DFT results

## reaction Ru(acac)(CO)2* → Ru(acac)(CO)* + CO* on Ru(0001), acac: acetylacetonate
rev-vdW-DF2 results
remark: this method missed its lab check
intrinsic activation energy of the surface step, from the adsorbed reactant: 0.37 eV